{"formula": "Ag₂F₃", "sg": "No. 123", "xc": "AM05", "remark": "doubtful: it includes the strain energy of another functional's geometry", "energy relative to the R-3c structure [meV/atom]": 35.96}